Computed values

We ran rVV10 on PoTeCl2 (space group C2/m) and found that its heat of formation is -0.52 eV atom⁻¹.

When SnPdNi2 (space group Cmcm) is calculated with HSE06 (remark: doubtful: it includes the strain energy of another functional's geometry), the heat of formation is -0.29 eV atom⁻¹.